Calculated properties

an α-In2Se3-type monolayer of Al2O3, uniform polarization reversal at fixed lattice, starting with the fourfold metal below and sixfold above, s is the path length over all atoms by r2SCAN+rVV10 (remark: not checked against measurements) => vacuum-to-vacuum electrostatic potential step (top minus bottom, s = 1.89 Å) 0.00 V
hydroxylated wurtzite ZnO(0001), with 5.6 bridging OH per nm², ordered monolayer of the aminosilane C14H16F17NSi (O-H* + R-SiMe2(NMe2) → O-SiMe2R* + HNMe2, R = 1H,1H,2H,2H-perfluorodecyl), 2.22 molecules per nm², 2 per cell by r2SCAN+rVV10 on rev-vdW-DF2 geometries (remark: this kind of calculation missed its lab check; the polar slab has an unscreened field; such changes were mostly too negative) => work function shift ΔΦ on coating (vacuum-level step, excluding band bending) 1.37 eV
m-HfO₂, pair made of substitutional lanthanum on the hafnium site and substitutional fluorine on the oxygen site (La_Hf–F_O), charge +1, spin 1/2, on the O site with 3 Hf at a mean 2.08 Å, about C1 symmetry, nucleus: Hf with 7 O at 2.02 to 2.46 Å, 2.04 Å from the atom with the most spin by HSE06 => site spin magnetisation (Voronoi-cell integration) -0.014 electrons, local s-channel spin population (PAW-sphere projection) -0.001 electrons, integrated p spin density inside the atomic PAW sphere -0.001 electrons, d-orbital spin population in the atom's PAW sphere -0.013 electrons
OH-terminated monoclinic ZrO₂(001) (7.5 bridging OH nm⁻²), band of the antisymmetric Zr-O stretch of OH bonded to two Zr (2 modes per cell) at the reacting site after the step O-H* + MoO2Cl2 → O-MoO2Cl* + HCl, 1.1 nm² cell by r2SCAN+rVV10 (remark: not checked against measurements; the product may have lower forms; less sure, as it couples to atoms that were held) => out-of-plane IR intensity per cell 12 km/mol
C on O's site with added H near the interface of amorphous SiO2 on β-Ga2O3(-201), 3.2 Å into the β-Ga2O3 from interface 1 by r²SCAN (remark: one site in one model; includes a wider rearrangement of the stack; not checked against measurements) => energy required to remove the H atom to a free neutral atom at fixed defect charge +3 3.96 eV, energy required to remove the H atom to a free neutral atom at fixed defect charge +2 2.47 eV
amorphous indium-zinc oxide (1:1 In:Zn), In atom (neighbours O at 2.06, 2.11, 2.14, 2.26 and 2.38 Å; nearest metal In at 3.37 Å; 3.55 Å from the defect) at an O vacancy (charge +2; the missing O was bonded to 4 In; nearest metals In at 2.3 Å, In at 2.5 Å, In at 2.7 Å, In at 2.8 Å and Zn at 3.1 Å) by r²SCAN (remark: not checked against measurements; a learned potential made the glass; includes a lasting rearrangement of the glass; without the cell's charged background, about 0.2 eV higher per unit of positive charge; with the core hole its sign may differ) => initial-state ΔBE(In 1s) vs. the In mean in the defect-free film 0.52 eV, initial-state chemical shift of the In 1s XPS binding energy from the same atom's defect-free value 0.61 eV
B3 AlP, substitutional scandium on the aluminum site (Sc_Al), in the growth that favours it most, with chemical potentials relative to the elements of -3.39 eV for Sc and -1.49 eV for Al by r2SCAN with HSE06 band edges (remark: the defect may not keep this charge in a larger cell; not checked against measurements) => defect formation energy of the -1 charge state for EF at the valence band edge 4.42 eV
Mo(cyclo[C(CH2)CHCHCHCHCH])(PhMe) adsorbed on Mo(110) precovered with 9.1 O per nm², 1.75 nm² cell by r2SCAN+rVV10//rev-vdW-DF2 (remark: the same calculation in rev-vdW-DF2 missed its lab check on clean surfaces) => energy of formation from Mo(s), CH₄(g) and H₂(g) 14.09 eV